Computed values

1. FeP2O7 in P21/c: r²SCAN+U calculated Eg (insulating spin channel) 6.93 eV
2. Mg2HfCo9 in R-3m: r2SCAN magnitude of e²qQ/h at the Hf site 1960 MHz, highest-frequency Hf NQR line 420 MHz
3. TaRhSi in Pnma: r2SCAN (remark: metallic, and in good metals electrons carry most of the heat) electronic heat conductivity λe at room temperature by the Wiedemann–Franz–Lorenz law 13 W/(m·K), Pugh's ductility index (B/G) 1.94, longitudinal speed of sound 6.01 km s⁻¹, transverse speed of sound 3.32 km s⁻¹, vm 3.70 km s⁻¹, Debye temperature TD 452 K, glass limit of κ_lat 1.2 W/(m·K)
4. TiNb3Mn8 in Cm: r2SCAN elastic stiffness constant C46 -1.3 GPa
5. AgIr5S8 in F-43m: r2SCAN ε2^inter(3 eV) 11, ε2^inter(5 eV) 8.2
6. Lu5Y3O12 in I212121: r2SCAN density-of-states mass of conduction electrons 0.49 m₀, conduction-band effective DOS at room temperature 8.5e+18 cm^-3, energy separation between the two lowest conduction bands 0.62 eV, mh* 4.4 m₀, m*_DOS,h 7.1 m₀, hole effective density of states (Nv) at room temperature 4.7e+20 cm^-3
7. MnTa3S6 in P6322: r2SCAN mean Bader charge on manganese atoms 1.28 e, mean Bader charge on tantalum atoms 1.70 e, mean Bader charge on sulfur atoms -1.06 e
8. Ba2Ag3AuZn4 in P-4m2: r2SCAN perceptual lightness L* 87, redness (a*) -4, CIELAB yellow-blue coordinate b* 2, CIELAB chroma C* 5
9. Y2Ag in Pnma: r2SCAN 4d-projected local density of states at the Fermi level per eV per yttrium atom 1.06, 4d-projected local density of states at the Fermi level per eV per silver atom 0.056
10. TaNb6Rh in Amm2: r2SCAN average volume per atom 17.4 Å³/atom
11. Cs3Tl2MgBr9 in P-3m1: r²SCAN+rVV10 density of states at the Fermi energy 0.038 per eV per atom
12. actinium dihydride (AcH2) in Fm-3m: r2SCAN average volume per atom 17.3 Å³/atom
13. La2PS in R-3m: r²SCAN+rVV10 mean Bader charge on lanthanum atoms 1.66 e, mean Bader charge on phosphorus atoms -1.83 e, mean Bader charge on sulfur atoms -1.48 e
14. Sr2CdIrO6 in P21/c: r²SCAN shifted to the HSE06 gap refractive index extrapolated to infinite wavelength 2.39, electronic contribution to the dielectric constant 5.71, RI at 589 nm 2.82, birefringence Δn at long wavelengths 0.056, birefringence Δn at 589 nm 0.220, photon energy at which the direct absorption coefficient reaches 1 μm⁻¹ 2.17 eV
15. Cs2RbIF6 in P-1: HSE06 calculated min. direct gap 5.00 eV, calculated band gap including spin-orbit coupling 4.76 eV, calculated lowest direct bandgap including spin-orbit interaction 4.91 eV
16. ScPtGa5 in P4/mmm: r2SCAN density of states at the Fermi energy including spin-orbit interaction 0.33 per eV per atom
17. Sr3Co2WO9 in C2/m: HSE06 calculated band gap 2.27 eV
18. RaMnP2O7 in P-1: HSE06 calculated min. direct gap 5.37 eV, calculated band gap including spin-orbit coupling 5.37 eV
19. ordered Mg0.5Cd0.5S in Pmn21: r2SCAN average volume per atom 22.0 Å³/atom
20. ZrMn3B2 in P6/mmm: r2SCAN maximum ρλ over the transport axes 18.8 ×10⁻¹⁶ Ω m², current spin polarization 40 %
21. Li4PmTb3Te8 in R-3m: r²SCAN+rVV10 hole effective mass mh* in the (001) plane 1.3 m₀, hole effective mass along c 0.26 m₀
22. YRh4GaSn2 in R-3m: r2SCAN mean Bader charge on yttrium atoms 1.72 e, mean Bader charge on rhodium atoms -0.82 e, mean Bader charge on gallium atoms 0.65 e, mean Bader charge on tin atoms 0.45 e
23. Cu3(PO4)2 in R3: r²SCAN shifted to the HSE06 gap refractive index for 589 nm light polarised normal to the c axis 1.90, refractive index along the c axis at 589 nm 1.95
24. GdTmH2Cl4 in P-6m2: r²SCAN+rVV10 shifted to the HSE06 gap refractive index for 589 nm light polarised normal to the c axis 1.98, refractive index along the c axis at 589 nm 1.87